Simulation summary

According to PET-OMAD-S (machine-learned potential), Mg$_{4}$PdAl (I422, tetragonal) has a K$_{0}$ of 58 GPa.

At the PET-OMat-S (machine-learned potential) level, Ti$_{2}$Mo$_{2}$Cu (I4/mmm, tetragonal) shows a K$_{0}$ of 160 GPa.

At the PET-OMAD-S (machine-learned potential) level, Ru$_{4}$RhAl$_{5}$ (P4/m, tetragonal) shows a K$_{0}$ of 202 GPa.

According to MACE-MPA-0 (machine-learned potential), Zr$_{2}$PtNiGe$_{2}$ (R3m, rhombohedral) has a K$_{0}$ of 161 GPa.

At the PET-MAD-S 1.6 (machine-learned potential) level, RuZn$_{6}$ (Fm$\bar{3}$m, cubic) shows a K$_{0}$ of 109 GPa.

At the MACE-MPA-0 (machine-learned potential) level, Zr$_{2}$TaN$_{3}$ (Immm, orthorhombic) shows a K$_{0}$ of 286 GPa.

According to EAM (force field), W$_{3}$Fe (R$\bar{3}$m, rhombohedral) has a K$_{0}$ of 255 GPa.

At the EAM (force field) level, TiCoAl (I4mm) (remark: doubtful: it relaxed to a cell whose proportions differ from the given one's by over 8%) shows a K$_{0}$ of 105 GPa.